LDA predicts that Ti10VSb5 (space group C2) has a N(E) within ~0.4 eV of E_F of 1.064 states/eV per atom.
r²SCAN gives Ta2TiW3Mo10 (space group Pmmm) a N(E) within ~0.4 eV of E_F of 0.470 states/eV per atom.
HSE06 gives Y3Pd4Ga4 (space group C2/m) a N(E) within ~0.4 eV of E_F of 0.441 states/eV per atom.
r²SCAN gives neutral Al(i) in CoAl2 (space group P4/mmm) (simulation box of 24 atoms) a N(E) within ~0.4 eV of E_F of 0.457 states/eV per atom.
r2SCAN+D3(BJ) predicts that MoPt9Cu2 (space group P4/mmm) has a N(E) within ~0.4 eV of E_F of 0.903 states/eV per atom.
N12 predicts that Sb substituting for Ge (next to 5 Ge, 2 Nb and 3 Ti) in TiNb2Ge6 (space group C222) (1 in 24) has a N(E) within ~0.4 eV of E_F of 0.366 states/eV per atom.
LDA gives Cr(W) in WPd3Cu2 (space group P4/mmm) (1 out of 4) a N(E) within ~0.4 eV of E_F of 0.692 states/eV per atom, a near-E_F spin polarization of -1.37 % and a largest atomic spin magnetic moment of 1.476 μ_B.
HSE06 predicts that Hg(Au) (site 2 of 2) in Ba6IrPtAu2 (space group R3) (7.14% Hg-doped) has a N(E) within ~0.4 eV of E_F of 0.567 states/eV per atom.
HSE12 gives ZrTiTa2N4 (space group Pmm2) a N(E) within ~0.4 eV of E_F of 0.233 states/eV per atom.
PBEsol gives neutral v(V) (site 2 of 2) in TiV2MoN4 (space group P3m1) (simulation box of 32 atoms) a N(E) within ~0.4 eV of E_F of 0.427 states/eV per atom.
HSE06 gives neutral S(i) in Ba2S (space group P4/nmm) (simulation box of 24 atoms) a N(E) within ~0.4 eV of E_F of 0.601 states/eV per atom.
optPBE-vdW gives PtCu (space group Pmc21) a N(E) within ~0.4 eV of E_F of 0.695 states/eV per atom.